Cu2Ti3O(001) (space group P4132), 8.3 Å slab by BEEF-vdW -> work function φ 3.99 eV
TiAlSiN(10-10) (space group P63mc), 12.3 Å slab by HSE (remark: doubtful: this k-mesh is coarse for a metal) -> work function φ 3.64 eV
Zn5Co2La(010) (space group Immm), 3.6 Å slab by r2SCAN+rVV10 -> work function φ 4.00 eV
In3B2PAs4(100) (space group Imm2), 7.6 Å slab by rev-vdW-DF2 -> work function φ 4.53 eV